MgTiSi₂O₇ [No. 5] by SCAN+rVV10 → volume 10.6 Å³ per atom
Co3Ru4Cu5 [P3m1] by SevenNet-0 (machine-learned potential) → volume 12.5 Å³ per atom
NbRh₂ [No. 227], on the lattice of NbCo2 by HSE12 → theoretical band gap 0.00 eV
ScCoF₆ [No. 148] by DFT-LDA → spin polarisation near the Fermi level -99.98 %, largest spin moment on one atom 3.059 μB